Compound  Symmetry  Theory  Magnetization M [μB/atom]
K3TlNbO3F3  P4mm  r2SCAN+rVV10  0.00
V₁₂WN₃  R3̄, No. 148  r2SCAN  0.00